{"compound": "TiW5", "space_group": "Cmmm", "method": "r2SCAN+D4", "formation energy [eV/atom]": -0.04}
{"compound": "As2Se3", "space_group": "P21/c", "experiment": "As2Se3 (amorphous): thermal conductivity 0.24 W/(m K), thermal conductivity 0.205 W/(m K)", "method": "r2SCAN+rVV10", "lattice thermal conductivity along a at 300 K by the Boltzmann equation in r2SCAN [W/(m K)]": 1.75, "lattice thermal conductivity along b at 300 K by the Boltzmann equation in r2SCAN [W/(m K)]": 0.69, "lattice thermal conductivity along c at 300 K by the Boltzmann equation in r2SCAN [W/(m K)]": 3.17, "free path beyond which half of the heat is carried at 300 K by the Boltzmann equation in r2SCAN [nm]": 18.2, "mean lattice thermal conductivity with one isotope of each element at 300 K by the Boltzmann equation in r2SCAN [W/(m K)]": 1.93, "share of the heat-carrying phonons' scattering that is by four-phonon collisions at 300 K by the Boltzmann equation in r2SCAN [%]": 8.6}